Simulation summary

ωB97X-D3(BJ) gives gaseous CoF(NH2)⁻ (triplet, anion of: amidofluorocobalt) a charge on the Co atom from Hirshfeld population analysis (HPA) of -0.14 e, a charge on the F atom from Hirshfeld population analysis (HPA) of -0.45 e, an amido ligand charge (Hirshfeld) of -0.41 e, a net Hirshfeld spin population at the Co site of 1.93, a net Hirshfeld spin population at the F site of 0.04 and a Hirshfeld N$_{α}$ − N$_{β}$ for the amido ligand of 0.03. ωB97X-D3(BJ) gives gaseous Co(PF3)2⁺ (triplet, cation of: bis(trifluorophosphine)cobalt) a charge on the Co atom from Hirshfeld population analysis (HPA) of 0.32 e, a Hirshfeld charge on each trifluorophosphine ligand of 0.34 e, a net Hirshfeld spin population at the Co site of 2.00 and a Hirshfeld spin population on each trifluorophosphine ligand of 0.00. ωB97X-D3(BJ) predicts that gaseous CoOI2⁺ (quintet, rearranged, cation of: diiodooxocobalt) has a charge on the Co atom from Hirshfeld population analysis (HPA) of 0.65 e, a charge on the O atom from Hirshfeld population analysis (HPA) of -0.29 e, a least positive iodine partial atomic charge (Hirshfeld) of 0.14 e, a maximum Hirshfeld partial charge among the I atoms of 0.50 e, a net Hirshfeld spin population at the Co site of 2.65 and a net Hirshfeld spin population at the O site of 0.25. ωB97X-D3(BJ) gives gaseous Co(MeCp)2⁺ (singlet, cation of: bis(methylcyclopentadienyl)cobalt) a charge on the Co atom from Hirshfeld population analysis (HPA) of 0.18 e and a Hirshfeld charge on each methylcyclopentadienyl ligand of 0.41 e. ωB97X-D3(BJ) predicts that gaseous CoH(CO)3⁺ (doublet, cation of: tricarbonylhydridocobalt) has a charge on the Co atom from Hirshfeld population analysis (HPA) of 0.28 e, a charge on the H atom from Hirshfeld population analysis (HPA) of 0.01 e, a minimum Hirshfeld fragment charge of one carbonyl ligand of 0.23 e, a most positive Hirshfeld charge on a single CO ligand of 0.24 e, a net Hirshfeld spin population at the Co site of 1.08 and a net Hirshfeld spin population at the H site of -0.05. ωB97X-D3(BJ) gives gaseous CoCp2⁻ (triplet, anion of: bis(cyclopentadienyl)cobalt) a charge on the Co atom from Hirshfeld population analysis (HPA) of 0.08 e, a Hirshfeld charge per Cp ligand of -0.54 e, a net Hirshfeld spin population at the Co site of 1.78 and a Hirshfeld spin population on each cyclopentadienyl ligand of 0.11. ωB97X-D3(BJ) gives gaseous CoCl2Br⁺ (quartet, rearranged, cation of: bromodichlorocobalt) a charge on the Co atom from Hirshfeld population analysis (HPA) of 0.56 e, a least positive chlorine partial atomic charge (Hirshfeld) of -0.11 e, a maximum Hirshfeld partial charge among the Cl atoms of 0.21 e, a charge on the Br atom from Hirshfeld population analysis (HPA) of 0.34 e, a net Hirshfeld spin population at the Co site of 2.70 and a lowest spin population on an individual chlorine atom from Hirshfeld analysis of 0.03. ωB97X-D3(BJ) predicts that gaseous CoF(CO)3 (name: tricarbonylfluorocobalt) (remark: a ground state's spin is unsure) has a charge on the Co atom from Hirshfeld population analysis (HPA) of 0.14 e, a charge on the F atom from Hirshfeld population analysis (HPA) of -0.36 e, a Hirshfeld charge q(CO) of each carbonyl ligand of 0.07 e, a net Hirshfeld spin population at the Co site of 1.89, a net Hirshfeld spin population at the F site of 0.13 and a spin population per CO ligand (Hirshfeld) of -0.01. ωB97X-D3(BJ) predicts that gaseous CoCl2(NH2)⁻ (quartet, anion of: amidodichlorocobalt) has a charge on the Co atom from Hirshfeld population analysis (HPA) of 0.23 e, a partial charge per Cl atom (Hirshfeld) of -0.46 e, an amido ligand charge (Hirshfeld) of -0.31 e, a net Hirshfeld spin population at the Co site of 2.66, a Hirshfeld ρ$_{s}$ per Cl atom of 0.08 and a Hirshfeld N$_{α}$ − N$_{β}$ for the amido ligand of 0.18. ωB97X-D3(BJ) predicts that gaseous Co(SiH3)(CO)4⁻ (doublet, anion of: tetracarbonyl(silyl)cobalt) has a charge on the Co atom from Hirshfeld population analysis (HPA) of -0.16 e, a net Hirshfeld charge of the SiH3 fragment of -0.23 e, a minimum Hirshfeld fragment charge of one carbonyl ligand of -0.21 e, a most positive Hirshfeld charge on a single CO ligand of -0.12 e, a net Hirshfeld spin population at the Co site of 0.45 and a silyl Hirshfeld spin population of 0.04. ωB97X-D3(BJ) gives gaseous CoCp(NH3)⁺ (quartet, cation of: ammine(cyclopentadienyl)cobalt) a charge on the Co atom from Hirshfeld population analysis (HPA) of 0.45 e, a Hirshfeld partial charge on the cyclopentadienyl (Cp) ligand of 0.18 e, a Hirshfeld ligand charge q(NH₃) of 0.37 e, a net Hirshfeld spin population at the Co site of 2.58, a Hirshfeld spin population of the cyclopentadienyl (Cp) group of 0.38 and an integrated Hirshfeld spin density on the NH₃ ligand of 0.04. ωB97X-D3(BJ) gives gaseous Co(NMe2)2⁻ (triplet, anion of: bis(dimethylamido)cobalt) a charge on the Co atom from Hirshfeld population analysis (HPA) of -0.01 e, a net Hirshfeld charge of each dimethylamido group of -0.50 e, a net Hirshfeld spin population at the Co site of 1.90 and a Hirshfeld spin population on each NMe2 ligand of 0.05.